Calculated properties

* CuZn₈ in I4/mmm: r2SCAN absorptive part of the interband relative permittivity at 3 eV 4.7, absorptive part of the interband relative permittivity at 5 eV 3.0
* La₄AgAu₃ in Pmm2: r2SCAN absorptive part of the interband relative permittivity at 0.5 eV 77, absorptive part of the interband relative permittivity at 0.75 eV 46, absorptive part of the interband relative permittivity at 1 eV 34, absorptive part of the interband relative permittivity at 1.25 eV 28, absorptive part of the interband relative permittivity at 1.5 eV 20, absorptive part of the interband relative permittivity at 2 eV 11
* bcc Zr: r2SCAN absorptive part of the interband relative permittivity at 0.5 eV 104, absorptive part of the interband relative permittivity at 0.75 eV 70, absorptive part of the interband relative permittivity at 1 eV 19, absorptive part of the interband relative permittivity at 1.25 eV 8.6, absorptive part of the interband relative permittivity at 1.5 eV 7.1, absorptive part of the interband relative permittivity at 2 eV 8.2
* Mg₃AgAu₁₂ in P4/mmm: r2SCAN absorptive part of the interband relative permittivity at 3 eV 8.7, absorptive part of the interband relative permittivity at 5 eV 4.2
* CaY₅Ag₆ in Cmmm: r2SCAN absorptive part of the interband relative permittivity at 0.5 eV 74, absorptive part of the interband relative permittivity at 0.75 eV 48, absorptive part of the interband relative permittivity at 1 eV 18, absorptive part of the interband relative permittivity at 1.25 eV 9.3, absorptive part of the interband relative permittivity at 1.5 eV 5.8, absorptive part of the interband relative permittivity at 2 eV 4.5
* L12 AgAu3 in Pm-3m: r2SCAN absorptive part of the interband relative permittivity at 0.5 eV 51, absorptive part of the interband relative permittivity at 0.75 eV 13, absorptive part of the interband relative permittivity at 1 eV 5.2, absorptive part of the interband relative permittivity at 1.25 eV 2.8, absorptive part of the interband relative permittivity at 1.5 eV 1.9, absorptive part of the interband relative permittivity at 2 eV 1.0
* Fe5CoRh2 in I4/mmm: r2SCAN absorptive part of the interband relative permittivity at 0.5 eV 46, absorptive part of the interband relative permittivity at 0.75 eV 44, absorptive part of the interband relative permittivity at 1 eV 47, absorptive part of the interband relative permittivity at 1.25 eV 32, absorptive part of the interband relative permittivity at 1.5 eV 25, absorptive part of the interband relative permittivity at 2 eV 23
* YHf2ZrN4 in Imma: r2SCAN absorptive part of the interband relative permittivity at 3 eV 1.2, absorptive part of the interband relative permittivity at 5 eV 3.8
* LaGaSn in P3m1: r2SCAN absorptive part of the interband relative permittivity at 3 eV 19, absorptive part of the interband relative permittivity at 5 eV 8.3
* Mg4Cu2In5 in P2/m: r2SCAN absorptive part of the interband relative permittivity at 3 eV 7.1, absorptive part of the interband relative permittivity at 5 eV 2.0
* Sr₃Ga₂SnSi in Imm2: r2SCAN absorptive part of the interband relative permittivity at 3 eV 13, absorptive part of the interband relative permittivity at 5 eV 6.5
* Ca₂PdCu₃P₄ in P4̄m2: r2SCAN absorptive part of the interband relative permittivity at 0.5 eV 54, absorptive part of the interband relative permittivity at 0.75 eV 43, absorptive part of the interband relative permittivity at 1 eV 30, absorptive part of the interband relative permittivity at 1.25 eV 18, absorptive part of the interband relative permittivity at 1.5 eV 8.2, absorptive part of the interband relative permittivity at 2 eV 5.7
* La₄ReBr₅ in C2/m: r2SCAN+rVV10 absorptive part of the interband relative permittivity at 0.5 eV 4.0, absorptive part of the interband relative permittivity at 0.75 eV 1.7, absorptive part of the interband relative permittivity at 1 eV 1.6, absorptive part of the interband relative permittivity at 1.25 eV 1.4, absorptive part of the interband relative permittivity at 1.5 eV 2.0, absorptive part of the interband relative permittivity at 2 eV 4.9
* YbRhGe in Pnma: r2SCAN absorptive part of the interband relative permittivity at 3 eV 11, absorptive part of the interband relative permittivity at 5 eV 7.5
* Mg₂Pd₆H in Fm3̄m: r2SCAN absorptive part of the interband relative permittivity at 3 eV 11, absorptive part of the interband relative permittivity at 5 eV 3.8
* Ti₂PtAuAl₂ in P6̄m2: r2SCAN absorptive part of the interband relative permittivity at 0.5 eV 29, absorptive part of the interband relative permittivity at 0.75 eV 32, absorptive part of the interband relative permittivity at 1 eV 34, absorptive part of the interband relative permittivity at 1.25 eV 28, absorptive part of the interband relative permittivity at 1.5 eV 23, absorptive part of the interband relative permittivity at 2 eV 20